DFT (r2SCAN) run on GaAs (gallium arsenide), complex of antisite Ga on the As sublattice and a Li interstitial defect, charge -1, C3v symmetry, local vibrational mode: the 2nd highest of 3, 2-fold degenerate finished: fractional contribution of the defect's lithium atom to the kinetic energy of the mode = 0.85, fraction of the mode's kinetic energy on an As atom 2.55 Å from the defect's Li (largest fraction among 3 such atoms) = 0.03, KE(As)/KE(mode) for As at 2.55 Å from defect Li (2nd highest ratio of 3 such atoms) = 0.03, fractional contribution to the mode's kinetic energy from the 3rd largest contributor of 3 arsenic atoms 2.55 Å from the defect's lithium = 0.03
DFT (r2SCAN) run on hexagonal lanthanum oxide in P-3m1, complex of Al incorporated on the La sublattice and Hf incorporated on the La sublattice, charge -1, C1 symmetry, local vibrational mode: the highest of 4 found about its light atoms, mainly a stretch of O-Al finished: fraction of the mode's kinetic energy on one O atom 1.77 Å from the defect Al atom = 0.55, fractional contribution of the defect's aluminum atom to the kinetic energy of the mode = 0.37, fraction of the mode's kinetic energy on one O atom 1.83 Å from the defect Al atom = 0.03, fraction of the mode's kinetic energy on one O atom 1.78 Å from the defect Al atom = 0.03, tilt of the defect Al atom's oscillation direction away from the c-axis = 87 °